Simulation summary

| Formula | Space group | Method | Result |
|---|---|---|---|
| TiTaCrCo | F-43m, No. 216 | r2SCAN | CIELAB lightness 81; CIE a* -2; CIE 1976 b* coordinate 0.00; CIE 1976 a,b chroma 2 |
| CaGaAs | Pnma, No. 62 | r2SCAN | resistivity–mean free path product along the worst axis 276 ×10⁻¹⁶ Ω m² |
| HoPdZn | P-62m, No. 189 | r2SCAN | nearest-neighbour Pd–Zn distance 2.63 Å; nearest-neighbour Ho–Pd distance 2.90 Å |
| Nb2Ni3B2 | Cmmm, No. 65 | r2SCAN | shear modulus G 123 GPa; elastic modulus 316 GPa; Poisson's ratio 0.28; density 8.22 g/cc; bulk modulus of elasticity 245 GPa; universal anisotropy 0.58 |
| Ba3Zn2Ga4 | P-6m2, No. 187 | r2SCAN | average QTAIM charge of Ba 1.21 e; average QTAIM charge of Zn -0.52 e; average QTAIM charge of Ga -0.65 e |
| Y2MoO6 | P42/mnm, No. 136 | r2SCAN shifted to the HSE06 gap | ordinary index n_o at 589 nm (E ⊥ c) 2.30; index of refraction along c at a wavelength of 589 nm 2.35 |
| LaRhGa | P4/nmm, No. 129 | r2SCAN | n(Ga 4s) per atom summed over filled states 1.2; Ga 4s-band center vs. E_F (occupied states) -6.56 eV; n(Ga 4p) per atom summed over filled states 2.1; Ga 4p-band center vs. E_F (occupied states) -2.32 eV |
| TiMnRh2 | P4/mmm | r2SCAN+SOC | magnetic anisotropy constant K -1.82 MJ/m³; E_MCA -0.66 meV per magnetic atom |